Computed values

Within transition-state theory on r²SCAN+rVV10, the reaction Ru(tmm)(CO)3 → Ru(tmm)(CO)2* + CO (Ru(tmm)(CO)3 = tricarbonyl(trimethylenemethane)ruthenium) at a full inhibitor layer of butylphosphonic acid (bound by BuPO3H2 + H* → PC4H10O3* + H2; 5.1 per nm²), less one molecule per cell, on Si(100)-(2×1) with two H per dimer, one on each dimer atom (1.18 nm² supercell, gas pressure 10 Pa) (remark: not checked against measurements; from a constrained structure, not a true saddle; with estimated vibrations) is found to have a log10 of the prefactor of the reaction from the adsorbed state in s⁻¹ (250 °C) of 14.4 and a log10 of the rate constant of the reaction from the adsorbed state in s⁻¹ (250 °C) of -44.7. The recoil ejection of N from the surface of TiN(100) surface without adsorbates (single trajectory, topmost N bonded to 5 Ti atoms of the slab and given 9.635 eV of kinetic energy along the outward normal, 0.71 nm² supercell, T = 0 K) was studied in r²SCAN molecular dynamics, where its gain in potential energy (at 62.61 fs) equals 8.19 eV. the W(OH)3 + OH⁺ product channel in the gas-phase dissociation of W(OH)4⁺ was studied in ωB97M-V//ωB97X-D3(BJ) (remark: not checked against measurements; a ground state's spin is unsure), where its dissociation energy at 0 K equals 10.77 eV. Within r2SCAN, an O atom (bonded to 1 In, 1 Ga and 1 Zn; 3.12 Å from the defect) at an O vacancy (charge 0; the missing O was bonded to 1 In and 3 Zn; nearest metals Zn at 1.6 Å, In at 1.7 Å, Zn at 1.8 Å, Zn at 2.8 Å and Zn at 3.3 Å) in InGaZnO<sub>4</sub> in the amorphous state (remark: not checked against measurements; a learned potential made the glass; includes a lasting rearrangement of the glass; with the core hole its sign may differ) is found to have an initial-state O 1s binding-energy shift (relative to its element's mean in the defect-free film) of -0.20 eV and an initial-state O 1s binding-energy shift (relative to the same atom without the defect) of -0.21 eV. Within rev-vdW-DF2//r²SCAN+rVV10, (2,4-dimethylpentadienyl)(ethylcyclopentadienyl)ruthenium adsorbed on OH/NH-covered β-Si<sub>3</sub>N<sub>4</sub>(0001), with 6.0 OH nm⁻² and 6.0 NH nm⁻² (1.50 nm² supercell) (remark: not checked against measurements; the slab has a lower form) is found to have a molecular adsorption energy (negative if bound) of -0.87 eV. MoO<sub>2</sub>Cl* on Mo(110) was studied in optB88-vdW//rev-vdW-DF2 (remark: the same calculation in rev-vdW-DF2 missed its lab check on binding energies; some starts fell apart, so it may be short-lived), where its harmonic free energy of adsorption at 10 Pa (200 °C) equals -4.01 eV, its harmonic free energy of adsorption at 10 Pa (300 °C) equals -3.71 eV and its harmonic free energy of adsorption at 10 Pa (400 °C) equals -3.41 eV. Within RPBE//rev-vdW-DF2, the reaction CH2CHC(O)CHCHC* + O* → CH2CHC(O)CHCC* + OH* on Rh(211) (remark: not checked against measurements) is found to have a reaction energy (each species adsorbed separately) of 0.02 eV. Within HSE06 at r²SCAN's lattice, the (Si<sub>Hf</sub>–N<sub>i</sub>) defect complex in m-HfO<sub>2</sub> (charge +3, C1 symmetry, local vibrational mode: the 3rd highest of 4) (remark: its lab check passed, but had no case like this; may lie within the host's longitudinal optical band) is found to have a harmonic wavenumber of 926 cm-1. SiH(CH<sub>3</sub>)<sub>3</sub>* on Co(0001) was studied in rev-vdW-DF2 (remark: some starts fell apart, so it may be short-lived), where its C-Si bond length within the adsorbate equals 1.88 Å and its Si-H bond length within the adsorbate equals 1.50 Å. the gas-phase reaction SiCl3N(C(CH3)(NCH(CH3)2))(CH(CH3)2) → CH3CH(CH3)NC(CH3)NC(CH3)CH3 + SiHCl3 was studied in r²SCAN-D4//PBE0-D3(BJ) (remark: the same calculation in ωB97M-V missed its lab check on main-group barriers), where its activation enthalpy at 298 K (one step) equals 196.5 kJ/mol. Within HSE06-D3(BJ)//r²SCAN+rVV10, the reaction Cl* + H* → HCl(g) (recombinative desorption) at the two atoms of one dimer (Si-Cl and Si-H) on otherwise hydrogen-terminated silicon (001)-(2×1) with one tin atom in the nearest equivalent top site not bonded to the reaction site (2.36 nm² surface cell) (remark: r2SCAN+rVV10 missed its lab check on barriers; no saddle was found) is found to have an activation barrier of 3.03 eV. Within r²SCAN on HSE06 geometries, the (N<sub>O</sub>–H<sub>i</sub>) defect complex in rutile GeO<sub>2</sub> (charge +1, spin 1/2, about Cs symmetry, nucleus: O with 3 Ge at 1.88 to 1.91 Å, 2.68 Å from the atom with the most spin, mean of 2 alike) (remark: in a test radical the isotropic part was over 25% off the all-electron value) is found to have an isotropic ¹⁷O hyperfine coupling a of -1.95 MHz and an axial ¹⁷O hyperfine coupling b (A∥ = a + 2b) of -3.02 MHz. Within optB88-vdW//rev-vdW-DF2, the cyclic surface species cyclo[C(CH<sub>2</sub>CH<sub>3</sub>)(SiH<sub>3</sub>)CHCHCHCH] on the mixed nickel/silicon-terminated NiSi(111) face (remark: the same calculation in rev-vdW-DF2 missed its lab check; some starts fell apart, so it may be short-lived) is found to have an adsorption energy (negative if bound) of -1.71 eV and a formation energy (against CH4(g), SiH4(g) and H2(g)) of 5.47 eV. Tricarbonyl(trimethylenemethane)ruthenium adsorbed on a full inhibitor layer of ethanol (bound by EtOH + OH* → C2H5O* + H2O; 4.7 per nm²), less one molecule per cell, on amorphous Ta2O5 with 4.7 OH per nm² (1.27 nm² cell) was studied in transition-state theory on optB88-vdW//r²SCAN+rVV10 (remark: not checked against measurements; one patch of a glass that a learned potential made; the slab has a lower form; with estimated vibrations), where its Arrhenius activation energy of molecular desorption (250 °C) equals 0.69 eV, its log10 of the rate constant of molecular desorption in s⁻¹ (150 °C) equals 9.3, its log10 of the rate constant of molecular desorption in s⁻¹ (250 °C) equals 10.9 and its log10 of the rate constant of molecular desorption in s⁻¹ (350 °C) equals 12.0. the transition state of the gas-phase reaction Al(CH3CH(CH3)O)(CH3)2 + Si(OH)(CH3)(OSiH3)2 → Al(OSi(CH3)(OSiH3)2)(CH3CH(CH3)O)(CH3) + CH4 (singlet path; second reactant: a molecular model of a silanol beside a methyl; surface modeled: a low-k organosilicate) was studied in ωB97X-D3(BJ), where its magnitude of the imaginary frequency equals 1217 cm-1, its Al-H distance (additional bond between the two reactants) equals 1.79 Å, its Al-H Mayer bond order (additional bond between the two reactants) equals 0.16 and its total Hirshfeld charge on the first reactant's atoms equals 0.04 e. Within harmonic transition-state theory on RPBE//rev-vdW-DF2, the reaction Ir(MeCp)(cod)* → Ir(MeCp)* + cod* on Ir(111) (cod: 1,5-cyclooctadiene) (remark: DFT didn't follow the whole path; the reactant is unbound in this method, so this means little) is found to have a log10 of the forward rate constant in s⁻¹ (200 °C) of -9.0, a log10 of the forward rate constant in s⁻¹ (300 °C) of -5.0 and a log10 of the forward rate constant in s⁻¹ (400 °C) of -2.2. SrBi<sub>3</sub> (Pm-3m) (r²SCAN geometry) was studied in LAK + Boltzmann transport with a constant mean free path (remark: the same calculation in r2SCAN missed its lab check; without dispersion, so weakly bound layers or chains may lie too far apart), where its apparent carrier density from the size of the mean Hall coefficient at 295 K equals 4.90 ×10²² cm⁻³ and its Hall mobility at 295 K per nm of mean free path equals 0.982 cm²/(V s). Within r²SCAN-D4//ωB97X-D3(BJ), the gas-phase dissociative electron attachment e⁻ + InH2(SMe) → InH(SMe) + H⁻ (remark: not checked against measurements) is found to have a thermochemical threshold energy at 0 K of 2.18 eV. Within ωB97X-D3(BJ), gaseous AlBr3(thf)⁺ (doublet, cation of: tribromo(tetrahydrofuran)aluminium) is found to have a Hirshfeld charge on the Al atom of 0.43 e, a least positive Hirshfeld charge on one Br atom of -0.09 e, a most positive Hirshfeld charge on one Br atom of 0.10 e, a Hirshfeld charge on the tetrahydrofuran ligand of 0.47 e, a Hirshfeld spin population on the Al atom of 0.01 and a lowest Hirshfeld spin population on one Br atom of 0.00. Within ωB97M-V//ωB97X-D3(BJ), the gas-phase dissociative electron attachment e⁻ + Pt(MeCp)Me → Pt(MeCp) + CH3⁻ (remark: not checked against measurements; a ground state's spin is unsure) is found to have a thermochemical threshold energy at 0 K of 2.85 eV. Ru(0001) slab with adsorbed cyclo[C(C(CH<sub>3</sub>)<sub>2</sub>)CHCHC(CH<sub>3</sub>)CHCH] was studied in r²SCAN+rVV10//rev-vdW-DF2 (remark: the same calculation in rev-vdW-DF2 missed its lab check), where its formation energy (against CH4(g) and H2(g)) equals 6.60 eV. I<sub>i</sub> migration in Cu (Fm-3m) (at rest I takes a site of Cu and pushes that atom out, at the highest saddle for diffusion in three dimensions, I next to 8 Cu, host Cu displaced off the lattice sites) was studied in r2SCAN, where its shortest I-Cu distance equals 2.31 Å, its distance of I from the nearest ideal Cu site (a vacated one) equals 1.39 Å and its length of I's hop equals 2.32 Å. the aqueous cleavage of the Si-H bond of Si(OSiH3)3-H (a cluster model of silicon's native oxide) by water (helped by F⁻) (with 3 extra explicit water molecules and 1 M etchant, via an associative route) was studied in PBE0-D3(BJ)/SMD//B3LYP-D4 (remark: this method missed its lab check; the change with temperature is unreliable), where its log10 of the Eyring rate per bond in s⁻¹ (80 °C, 1 mol/L of etchant) equals -2.1. Within HSE06, Ru on In's site in bixbyite In2O3 (Ia-3) (charge +2, spin 3/2, on the In site with 6 O at a mean 2.18 Å, about S6 symmetry, nucleus: Ru with 6 O at 1.96 to 1.97 Å, part of the defect and with the most spin) (remark: transition-metal guests' couplings missed their lab check; the orbital term is left out, and may be large) is found to have a principal ¹⁰¹Ru hyperfine value (smallest in size) of 62.7 MHz, a principal ¹⁰¹Ru hyperfine value (middle in size) of 66.9 MHz, a principal ¹⁰¹Ru hyperfine value (largest in size) of 66.9 MHz and a core-polarization part of the isotropic ¹⁰¹Ru hyperfine coupling of 21.2 MHz.